dissociative electron attachment to gas-phase ReOCl2 yielding ReCl2⁻ + O by B2GP-PLYP-D3(BJ)//ωB97X-D3(BJ) (remark: not checked against measurements) -> 0 K thermochemical limit for the reaction 4.52 eV
the gas-phase dissociative electron attachment e⁻ + MnO2 → MnO + O⁻ by CCSD(T)//ωB97X-D3(BJ) (remark: not checked against measurements; some of this molecule's thresholds have a large triples correction; spin-contaminated) -> 0 K thermochemical limit for the reaction 3.05 eV
the gas-phase dissociative electron attachment e⁻ + Mo(tBu)F5 → MoF5⁻ + tBu by ωB97M-V//ωB97X-D3(BJ) (remark: not checked against measurements) -> 0 K thermochemical limit for the reaction -2.47 eV
ScCl3⁺ + C2H4 + 2e⁻ channel in electron ionization of gas-phase ScCl3(C2H4) by B2GP-PLYP-D3(BJ)//ωB97X-D3(BJ) (remark: not checked against measurements) -> 0 K thermochemical limit for the reaction 11.83 eV